DFT results

formula & space group & theory & remark & result & experiment \\
\hline
GdCd11AsO8S3 & P1 & DFT (r2SCAN) & the magnetic order is undecided & largest atomic magnetic moment 6.82 Bohr magnetons; μ$_{0M}$ 0.18 T; E(lowest non-FM order) − E(FM) 0.0 meV per magnetic atom & - \\
NbNi$_8$ & No. 139 & DFT (r2SCAN) & - & largest atomic magnetic moment 0.44 Bohr magnetons; μ$_{0M}$ 0.29 T; absolute value of the spin polarization at E$_F$ 68 %; E(lowest non-FM order) − E(FM) 12 meV per magnetic atom & - \\
Sc$_4$CoSb$_4$ & No. 215 & DFT (r2SCAN) & - & largest atomic magnetic moment 1.17 Bohr magnetons; μ$_{0M}$ 0.00 T; absolute value of the spin polarization at E$_F$ 0.00 %; E(lowest non-FM order) − E(FM) -4 meV per magnetic atom & - \\
ThMgCo$_2$ & No. 51 & DFT (r2SCAN) & - & largest atomic magnetic moment 1.80 Bohr magnetons; μ$_{0M}$ 0.44 T; absolute value of the spin polarization at E$_F$ 42 %; E(lowest non-FM order) − E(FM) 5 meV per magnetic atom & - \\
iron rhodium & No. 129 & DFT (r2SCAN) & - & largest atomic magnetic moment 3.16 Bohr magnetons; μ$_{0M}$ 1.80 T; absolute value of the spin polarization at E$_F$ 46 %; E(lowest non-FM order) − E(FM) 16 meV per magnetic atom & FeRh (CsCl type, Pm-3m): ordered moment = 3.3 μB (for Fe, antiferromagnetic state, low temperature, near-equiatomic); FeRh (CsCl-type, Pm-3m): saturation moment per atom = 1.85 μB (polycrystal, 52.0 at.% Rh; high-temperature ferromagnetic phase, extrapolated to 0 K, magnetization) \\
Sr$_6$Mn$_2$TiGe$_3$O$_{18}$ & No. 156 & DFT (r2SCAN) & - & largest atomic magnetic moment 2.42 Bohr magnetons; μ$_{0M}$ 0.00 T; E(lowest non-FM order) − E(FM) -56 meV per magnetic atom & - \\
Cu$_2$VI$_5$ & No. 6 & DFT (r2SCAN) & the magnetic order is undecided & largest atomic magnetic moment 2.56 Bohr magnetons; μ$_{0M}$ 0.11 T; absolute value of the spin polarization at E$_F$ 45 %; E(lowest non-FM order) − E(FM) 1 meV per magnetic atom & - \\
CoHf$_2$N$_4$ & No. 227 & DFT (r2SCAN) & - & largest atomic magnetic moment 2.79 Bohr magnetons; μ$_{0M}$ 0.00 T; absolute value of the spin polarization at E$_F$ 0.00 %; E(lowest non-FM order) − E(FM) -94 meV per magnetic atom & - \\
HgMn$_6$O$_{13}$ & No. 2 & r²SCAN+U & the magnetic order is undecided & largest atomic magnetic moment 2.72 Bohr magnetons; μ$_{0M}$ 0.29 T; absolute value of the spin polarization at E$_F$ 37 %; E(lowest non-FM order) − E(FM) -9 meV per magnetic atom & - \\
GdCu2O4 & C2/c & r²SCAN+U & - & largest atomic magnetic moment 6.89 Bohr magnetons; μ$_{0M}$ 0.00 T; E(lowest non-FM order) − E(FM) -1 meV per magnetic atom & - \\
Nb$_{11}$MnSi$_{24}$ & No. 21 & DFT (r2SCAN) & the magnetic order is undecided & largest atomic magnetic moment 2.57 Bohr magnetons; μ$_{0M}$ 0.05 T; absolute value of the spin polarization at E$_F$ 15 %; E(lowest non-FM order) − E(FM) 2 meV per magnetic atom & - \\
ZrTiZn$_4$ & No. 216 & DFT (r2SCAN) & - & largest atomic magnetic moment 1.36 Bohr magnetons; μ$_{0M}$ 0.31 T; absolute value of the spin polarization at E$_F$ 21 %; E(lowest non-FM order) − E(FM) 48 meV per magnetic atom & - \\
ReMnCo$_2$ & No. 63 & DFT (r2SCAN) & - & largest atomic magnetic moment 3.52 Bohr magnetons; μ$_{0M}$ 1.66 T; absolute value of the spin polarization at E$_F$ 30 %; E(lowest non-FM order) − E(FM) 41 meV per magnetic atom & - \\
MnCo$_4$Al$_5$ & No. 166 & DFT (r2SCAN) & - & largest atomic magnetic moment 3.12 Bohr magnetons; μ$_{0M}$ 0.10 T; absolute value of the spin polarization at E$_F$ 38 %; E(lowest non-FM order) − E(FM) 5 meV per magnetic atom & - \\
CaAgMo2O8 & P21 & r²SCAN+U & - & largest atomic magnetic moment 0.43 Bohr magnetons; μ$_{0M}$ 0.00 T; E(lowest non-FM order) − E(FM) -5 meV per magnetic atom & - \\
NaMn$_7$Ir$_6$As & No. 129 & DFT (r2SCAN) & - & largest atomic magnetic moment 3.51 Bohr magnetons; μ$_{0M}$ 0.00 T; absolute value of the spin polarization at E$_F$ 0.00 %; E(lowest non-FM order) − E(FM) -212 meV per magnetic atom & - \\
KBaCa3Co8GaGe7 & I4mm & r²SCAN+rVV10 & the magnetic order is undecided & largest atomic magnetic moment 0.68 Bohr magnetons; μ$_{0M}$ 0.00 T; absolute value of the spin polarization at E$_F$ 0.00 %; E(lowest non-FM order) − E(FM) -3 meV per magnetic atom & - \\
La4Cu3Si3I & P-6m2 & DFT (r2SCAN) & the magnetic order is undecided & largest atomic magnetic moment 0.10 Bohr magnetons; μ$_{0M}$ 0.05 T; absolute value of the spin polarization at E$_F$ 29 % & - \\
LaNiO$_3$ & No. 148 & DFT (r2SCAN) & - & largest atomic magnetic moment 1.42 Bohr magnetons; μ$_{0M}$ 0.00 T; E(lowest non-FM order) − E(FM) -13 meV per magnetic atom & - \\
Y$_2$Ni & No. 156 & DFT (r2SCAN) & - & largest atomic magnetic moment 0.17 Bohr magnetons; μ$_{0M}$ 0.10 T; absolute value of the spin polarization at E$_F$ 16 % & - \\
LaNi$_2$Pt$_3$ & No. 191 & DFT (r2SCAN) & the magnetic order is undecided & largest atomic magnetic moment 0.40 Bohr magnetons; μ$_{0M}$ 0.00 T; absolute value of the spin polarization at E$_F$ 0.00 %; E(lowest non-FM order) − E(FM) -2 meV per magnetic atom & - \\
Bi$_7$Cu$_8$P$_{16}$TeSe$_{48}$ & No. 5 & r²SCAN+D4 & the magnetic order is undecided & largest atomic magnetic moment 0.27 Bohr magnetons; μ$_{0M}$ 0.01 T & - \\
Pb$_3$BiRu$_4$O$_{13}$ & No. 8 & DFT (r2SCAN) & - & largest atomic magnetic moment 1.11 Bohr magnetons; μ$_{0M}$ 0.01 T; absolute value of the spin polarization at E$_F$ 28 % & - \\
CuBe$_{11}$Se$_{12}$ & No. 43 & r²SCANh & the magnetic order is undecided & largest atomic magnetic moment 0.22 Bohr magnetons; μ$_{0M}$ 0.02 T & - \\